First-principles data

When Dy2Rh12As7 (P-3) is calculated with r²SCAN, the mass density is 10.50 g cm⁻³, the E_hull (compound itself excluded from the hull) is 9 meV/atom and the density of states at the Fermi energy is 0.67 per eV per atom.

When Sc2Al (P63/mmc) is calculated with r²SCAN, the mass density is 3.04 g cm⁻³, the E_hull (compound itself excluded from the hull) is -20 meV/atom, the cohesive energy of the solid is 4.26 eV per atom and the density of states at the Fermi energy is 0.90 per eV per atom.

When MgTi4Co5 (R-3m) is calculated with r²SCAN, the mass density is 6.39 g cm⁻³, the E_hull (compound itself excluded from the hull) is 7 meV/atom, the cohesive energy of the solid is 4.73 eV per atom and the density of states at the Fermi energy is 0.38 per eV per atom.

We ran r²SCAN on MgZn3Se4 (P-43m) and found that its mass density is 4.71 g cm⁻³ and its E_hull (compound itself excluded from the hull) is 14 meV/atom.

We ran r²SCAN on MnTi3Se6 (R-3) and found that its mass density is 5.28 g cm⁻³, its E_hull (compound itself excluded from the hull) is 1 meV/atom and its cohesive energy of the solid is 4.51 eV per atom.

When Bi5Ru2O12 (C2/m) is calculated with r²SCAN, the mass density is 8.73 g cm⁻³, the E_hull (compound itself excluded from the hull) is 22 meV/atom and the cohesive energy of the solid is 4.29 eV per atom.

We ran r2SCAN+rVV10 on BiPtSe (P213) and found that its mass density is 11.80 g cm⁻³, its E_hull (compound itself excluded from the hull) is -32 meV/atom, its cohesive energy of the solid is 4.15 eV per atom and its density of states at the Fermi energy is 0.46 per eV per atom.

When Ir3Au (R-3m) is calculated with r²SCAN, the mass density is 21.46 g cm⁻³, the E_hull (compound itself excluded from the hull) is 175 meV/atom, the cohesive energy of the solid is 6.02 eV per atom and the density of states at the Fermi energy is 0.87 per eV per atom.

We ran r2SCAN+rVV10 on Ba2CdTe3 (Pnma) and found that its mass density is 5.70 g cm⁻³, its E_hull (compound itself excluded from the hull) is -7 meV/atom and its cohesive energy of the solid is 3.80 eV per atom.

When orthorhombic SrGe2 is calculated with r²SCAN, the mass density is 4.77 g cm⁻³, the E_hull (compound itself excluded from the hull) is 17 meV/atom and the cohesive energy of the solid is 3.74 eV per atom.

When CaBi2 (Cmcm) is calculated with r²SCAN, the mass density is 8.13 g cm⁻³, the E_hull (compound itself excluded from the hull) is 8 meV/atom, the cohesive energy of the solid is 2.83 eV per atom and the density of states at the Fermi energy is 0.29 per eV per atom.

When CuAlTeS (I212121) is calculated with r²SCAN, the mass density is 4.60 g cm⁻³, the E_hull (compound itself excluded from the hull) is 71 meV/atom and the cohesive energy of the solid is 3.80 eV per atom.

When Ag2CdGeTe4 (I-4) is calculated with r2SCAN+rVV10, the mass density is 5.97 g cm⁻³, the E_hull (compound itself excluded from the hull) is 6 meV/atom and the cohesive energy of the solid is 2.89 eV per atom.

We ran r2SCAN+rVV10 on Ga5As3S3 (Cm) and found that its mass density is 4.56 g cm⁻³, its E_hull (compound itself excluded from the hull) is 23 meV/atom and its cohesive energy of the solid is 3.64 eV per atom.

When Y2CdPb3 (Cmmm) is calculated with r²SCAN, the mass density is 9.30 g cm⁻³, the E_hull (compound itself excluded from the hull) is 4 meV/atom, the cohesive energy of the solid is 3.46 eV per atom and the density of states at the Fermi energy is 0.47 per eV per atom.

When HfZrOs2 (Fm-3m) is calculated with r²SCAN, the mass density is 15.63 g cm⁻³, the E_hull (compound itself excluded from the hull) is 3 meV/atom and the density of states at the Fermi energy is 0.14 per eV per atom.

When ZnCrN2 (Pna21) is calculated with r²SCAN, the mass density is 5.37 g cm⁻³, the E_hull (compound itself excluded from the hull) is 57 meV/atom, the cohesive energy of the solid is 4.05 eV per atom and the density of states at the Fermi energy is 0.08 per eV per atom.

When Mg2PtGa (P63/mmc) is calculated with r²SCAN, the mass density is 7.35 g cm⁻³, the E_hull (compound itself excluded from the hull) is -77 meV/atom, the cohesive energy of the solid is 3.69 eV per atom and the density of states at the Fermi energy is 0.26 per eV per atom.

When PdP4 (P21/c) is calculated with r²SCAN, the mass density is 4.50 g cm⁻³, the cohesive energy of the solid is 3.78 eV per atom and the density of states at the Fermi energy is 0.47 per eV per atom.

When CoFeO(PO4) (Pnma) is calculated with r2SCAN+U, the mass density is 4.27 g cm⁻³ and the E_hull (compound itself excluded from the hull) is -9 meV/atom.

When Cd2FeSbO6 (R3) is calculated with r²SCAN, the mass density is 6.70 g cm⁻³, the E_hull (compound itself excluded from the hull) is 8 meV/atom and the cohesive energy of the solid is 4.16 eV per atom.

We ran r²SCAN on Cr5SiB2 (I4/mcm) and found that its mass density is 6.15 g cm⁻³, its E_hull (compound itself excluded from the hull) is 27 meV/atom, its cohesive energy of the solid is 4.58 eV per atom and its density of states at the Fermi energy is 0.34 per eV per atom.

When Li2BaMg(PO4)2 (P-3) is calculated with r²SCAN, the mass density is 3.91 g cm⁻³, the E_hull (compound itself excluded from the hull) is 0 meV/atom and the cohesive energy of the solid is 5.44 eV per atom.

When PbMn4O8 (C2/m) is calculated with r2SCAN+U, the mass density is 6.36 g cm⁻³, the E_hull (compound itself excluded from the hull) is 29 meV/atom and the density of states at the Fermi energy is 0.13 per eV per atom.

When LuYO2(O2) (Cm) is calculated with r²SCAN, the mass density is 7.22 g cm⁻³, the E_hull (compound itself excluded from the hull) is 15 meV/atom and the cohesive energy of the solid is 6.48 eV per atom.

We ran r2SCAN+rVV10 on alpha-GaF3 and found that its mass density is 4.72 g cm⁻³, its E_hull (compound itself excluded from the hull) is -1026 meV/atom and its cohesive energy of the solid is 4.32 eV per atom. Experimentally, GaF3 (R-3c) has a density of 4.47 g/cm³ (trigonal, heated in F2 at 630 C) and a cohesive energy of 4.35 eV per atom (heats of formation).

When Mn2Au5 (C2/m) is calculated with r²SCAN, the mass density is 15.39 g cm⁻³, the E_hull (compound itself excluded from the hull) is 7 meV/atom, the cohesive energy of the solid is 3.60 eV per atom and the density of states at the Fermi energy is 0.25 per eV per atom.

When Pd8GeTe2 (R-3c) (spin-unpolarized) is calculated with r²SCAN, the mass density is 10.81 g cm⁻³, the cohesive energy of the solid is 4.10 eV per atom and the density of states at the Fermi energy is 0.364 per eV per atom.

We ran r2SCAN+rVV10 on BiSc4Te3 (Cmmm) and found that its mass density is 6.27 g cm⁻³, its E_hull (compound itself excluded from the hull) is 61 meV/atom, its cohesive energy of the solid is 4.55 eV per atom and its density of states at the Fermi energy is 0.64 per eV per atom.

We ran r²SCAN on LuAgSn (P-62m) and found that its mass density is 9.87 g cm⁻³, its E_hull (compound itself excluded from the hull) is 15 meV/atom, its cohesive energy of the solid is 4.02 eV per atom and its density of states at the Fermi energy is 0.13 per eV per atom.

When LiYP4O12 (C2/c) is calculated with r2SCAN+rVV10, the mass density is 3.11 g cm⁻³ and the cohesive energy of the solid is 5.67 eV per atom. In experiments on it, the density is 3.106 g/cm³ (single crystal, 298 K, single-crystal X-ray diffraction).

When SrNbO3 (Pnma) is calculated with r²SCAN, the mass density is 5.80 g cm⁻³, the E_hull (compound itself excluded from the hull) is -1 meV/atom, the cohesive energy of the solid is 6.45 eV per atom and the density of states at the Fermi energy is 0.26 per eV per atom.